Calculations on NdBiSbO4Br [I4/mmm] with v2-sregTM yield a net spin moment of 0.37 μB per atom. Calculations on TiVCr2N4 [Pmm2] (at 4.5 GPa) with mBEEF (remark: doubtful) yield a net spin moment of 0.38 μB per atom.